Computed values

According to r2SCAN with HSE06 band edges, a vacant Zr site in Zr2CaTeO8 in Cmmm has a number of unpaired electrons in the +4 charge state of 0.00, a number of unpaired electrons in the +2 charge state of 0.00, a number of unpaired electrons in the +1 charge state of 1, a number of unpaired electrons in the 0 charge state of 0.00, a number of unpaired electrons in the -1 charge state of 1 and a number of unpaired electrons in the -2 charge state of 0.00.
According to r2SCAN with HSE06 band edges, Al on Si's site in GeSi3O8 in P3221 (site 6c at 0.23 0.5 0.68) (remark: further charges may be stable) has a number of unpaired electrons in the 0 charge state of 1 and a number of unpaired electrons in the -1 charge state of 0.00.
According to r2SCAN with HSE06 band edges, Nb substituting for W in WLa6O12 in R-3 has a number of unpaired electrons in the +1 charge state of 0.00, a number of unpaired electrons in the 0 charge state of 1 and a number of unpaired electrons in the -1 charge state of 0.00.
At the r2SCAN+rVV10 with HSE06 band edges level, N vacancy in SrCa2BiN in P4/mmm (remark: further charges may be stable) shows a number of unpaired electrons in the +2 charge state of 1 and a number of unpaired electrons in the +1 charge state of 0.00.
According to r2SCAN with HSE06 band edges, interstitial Cu in CuSCN in P63mc has a number of unpaired electrons in the +1 charge state of 0.00, a number of unpaired electrons in the -1 charge state of 0.00, a number of unpaired electrons in the -2 charge state of 1 and a number of unpaired electrons in the -3 charge state of 0.00.
At the r2SCAN+rVV10 with HSE06 band edges level, Ag on Ga's site in AgGaTe2 in I-42d shows a number of unpaired electrons in the -1 charge state of 1 and a number of unpaired electrons in the -2 charge state of 0.00.
At the r2SCAN+rVV10 with HSE06 band edges level, N substituting for S in DyRbS2 in R-3m shows a number of unpaired electrons in the +2 charge state of 1, a number of unpaired electrons in the +1 charge state of 0.00, a number of unpaired electrons in the 0 charge state of 1 and a number of unpaired electrons in the -1 charge state of 0.00.
According to r2SCAN with HSE06 band edges, S substituting for O in berlinite-type gallium phosphate (6c site (0.13, 0.73, 0.8)) has a number of unpaired electrons in the +2 charge state of 0.00, a number of unpaired electrons in the +1 charge state of 1 and a number of unpaired electrons in the 0 charge state of 0.00.
According to r2SCAN with HSE06 band edges, Al on Si's site in CaTiSiO5 in C2/c has a number of unpaired electrons in the +2 charge state of 1, a number of unpaired electrons in the +1 charge state of 0.00, a number of unpaired electrons in the 0 charge state of 1 and a number of unpaired electrons in the -1 charge state of 0.00.
At the r2SCAN with HSE06 band edges level, a vacant Ca site in TiCa4N4 in P-1 (Wyckoff site 2i, x = 0.26, y = 0.77, z = 0.52) shows a number of unpaired electrons in the -1 charge state of 1 and a number of unpaired electrons in the -2 charge state of 0.00.
According to r2SCAN with HSE06 band edges, Y substituting for Sr in matlockite-type strontium fluorochloride in P4/nmm (remark: further charges may be stable) has a number of unpaired electrons in the +1 charge state of 0.00 and a number of unpaired electrons in the 0 charge state of 1.
According to r2SCAN+rVV10 with HSE06 band edges, S substituting for N in C2H9BKN in P2_1/c has a number of unpaired electrons in the +1 charge state of 0.00, a number of unpaired electrons in the 0 charge state of 1 and a number of unpaired electrons in the -1 charge state of 0.00.
According to r2SCAN with HSE06 band edges, a vacant Ta site in TaLaBa2O6 in C2/m (remark: further charges may be stable) has a number of unpaired electrons in the +3 charge state of 0.00, a number of unpaired electrons in the +2 charge state of 1, a number of unpaired electrons in the -1 charge state of 0.00, a number of unpaired electrons in the -3 charge state of 0.00, a number of unpaired electrons in the -4 charge state of 1 and a number of unpaired electrons in the -5 charge state of 0.00.
At the r2SCAN+rVV10 with HSE06 band edges level, Ni substituting for In in In5AgSe8 in P-42m (1b site (0.5, 0.5, 0.5)) (remark: further charges may be stable) shows a number of unpaired electrons in the -1 charge state of 2.
According to r2SCAN with HSE06 band edges, a vacant Si site in TiSrSiO5 in C2/c has a number of unpaired electrons in the +4 charge state of 2, a number of unpaired electrons in the +3 charge state of 1, a number of unpaired electrons in the +2 charge state of 0.00, a number of unpaired electrons in the +1 charge state of 1, a number of unpaired electrons in the -2 charge state of 0.00 and a number of unpaired electrons in the -4 charge state of 0.00.
At the r2SCAN with HSE06 band edges level, a H interstitial defect in zircon-type bismuth vanadate (remark: further charges may be stable) shows a number of unpaired electrons in the +1 charge state of 0.00 and a number of unpaired electrons in the 0 charge state of 1.
According to r2SCAN with HSE06 band edges, Mg on Sb's site in Sb2(SO4)3 in P21/c (site 4e at 0.35 0.06 0.78) (remark: further charges may be stable) has a number of unpaired electrons in the 0 charge state of 1 and a number of unpaired electrons in the -1 charge state of 0.00.
According to r2SCAN with HSE06 band edges, Ni substituting for Mg in CdMgO2 in R3m (remark: further charges may be stable) has a number of unpaired electrons in the +1 charge state of 3 and a number of unpaired electrons in the 0 charge state of 2.
According to r2SCAN+rVV10 with HSE06 band edges, an Al antisite on the Li site in lithium aluminum telluride in I-42d has a number of unpaired electrons in the +2 charge state of 0.00, a number of unpaired electrons in the +1 charge state of 1, a number of unpaired electrons in the 0 charge state of 0.00, a number of unpaired electrons in the -1 charge state of 1 and a number of unpaired electrons in the -2 charge state of 0.00.
According to r2SCAN with HSE06 band edges, interstitial H in ZnV2O6 in Pbcn has a number of unpaired electrons in the +1 charge state of 0.00 and a number of unpaired electrons in the 0 charge state of 1.
At the r2SCAN+rVV10 with HSE06 band edges level, interstitial H in Rb2Pd3Se4 in Fddd shows a number of unpaired electrons in the +1 charge state of 0.00 and a number of unpaired electrons in the 0 charge state of 1.
According to r2SCAN+rVV10 with HSE06 band edges, an In antisite on the Se site in In2Mg2Se5 in P-3m1 (2d position, fractional coordinates 1/3, 2/3, 0.4) (remark: further charges may be stable) has a number of unpaired electrons in the +1 charge state of 0.00, a number of unpaired electrons in the 0 charge state of 1 and a number of unpaired electrons in the -1 charge state of 0.00.
At the r2SCAN with HSE06 band edges level, a vacant Ge site in post-perovskite magnesium metagermanate (remark: further charges may be stable) shows a number of unpaired electrons in the 0 charge state of 0.00, a number of unpaired electrons in the -3 charge state of 1 and a number of unpaired electrons in the -4 charge state of 0.00.
At the r2SCAN with HSE06 band edges level, Ca on La's site in Ca2LaNbO6 in Pc shows a number of unpaired electrons in the +1 charge state of 0.00, a number of unpaired electrons in the 0 charge state of 1 and a number of unpaired electrons in the -1 charge state of 0.00.